crystal & theory & magnetic moment per atom [μ_B/atom] \\
\hline
brannerite-type PuTi2O6 & r2SCAN+U & 0.4 \\